Calculated properties

Within r²SCAN, SrCuSeF [P4/nmm] is found to have a u_rms of F along c at 298 K of 0.107 Å and a r.m.s. amplitude of thermal vibration of F transverse to the c-axis at T = 298 K of 0.099 Å. Within r2SCAN+rVV10 and r2SCAN, Sr2MgBiP [Cmc21] is found to have a peak center of the strongest Raman line of 68 cm^-1, a strongest Raman peak area as % of total spectral area of 30, a Raman efficiency (strongest line) of 1100 ×10⁻⁹ per cm per sr, a Raman scattering efficiency integrated over the whole spectrum of 3700 ×10⁻⁹ per cm per sr and an average high-frequency dielectric constant ε∞ of 8.52. Electrons in the conduction band of ZnTa2N4 [Fd-3m, No. 227] was studied in HSE06 with spin–orbit coupling, where its Seebeck coefficient at 900 K and a carrier concentration of 1e+18 cm⁻³ equals -526 μV K⁻¹, its Seebeck coefficient at 900 K and a carrier concentration of 1e+19 cm⁻³ equals -334 μV K⁻¹ and its Seebeck coefficient at 900 K and a carrier concentration of 1e+20 cm⁻³ equals -156 μV K⁻¹. Ba3Nb2O2(PO4)4 [P-1, No. 2] was studied in r²SCAN, where its constant-volume specific heat (Cv, 298 K) equals 0.457 J/g·K. Within r2SCAN with spin–orbit coupling, valence-band holes in 1:2 ordered perovskite Ba3CaTa2O9 is found to have a Seebeck coefficient at 900 K and a carrier concentration of 1e+18 cm⁻³ of 846 μV K⁻¹, a Seebeck coefficient at 900 K and a carrier concentration of 1e+19 cm⁻³ of 647 μV K⁻¹, a Seebeck coefficient at 900 K and a carrier concentration of 1e+20 cm⁻³ of 449 μV K⁻¹ and a Seebeck coefficient at 900 K and a carrier concentration of 1e+21 cm⁻³ of 251 μV K⁻¹. Within HSE06 with spin–orbit coupling, valence-band holes in As2Se3 [C2/m, No. 12] is found to have a Seebeck coefficient at 600 K and a carrier concentration of 1e+18 cm⁻³ of 688 μV K⁻¹, a Seebeck coefficient at 600 K and a carrier concentration of 1e+19 cm⁻³ of 490 μV K⁻¹, a Seebeck coefficient at 600 K and a carrier concentration of 1e+20 cm⁻³ of 294 μV K⁻¹ and a Seebeck coefficient at 600 K and a carrier concentration of 1e+21 cm⁻³ of 105 μV K⁻¹. Within r²SCAN, NaMg(SO4)F·2H2O [P21/m, No. 11] is found to have a wavenumber of the most intense infrared band of 3603 cm^-1, a maximum IR mode intensity of 1538 km/mol, a total infrared intensity of 9464 km/mol and a highest LO frequency of the IR-active modes of 3639 cm^-1. Within r²SCAN, Ag2B2Se3S [C2, No. 5] is found to have a stiffness coefficient c44 of 18.7 GPa, a stiffness coefficient c55 of 24.0 GPa, a stiffness coefficient c66 of 26.2 GPa, a stiffness coefficient c15 of -11.1 GPa, a stiffness coefficient c25 of 5.3 GPa and a stiffness coefficient c35 of -0.5 GPa.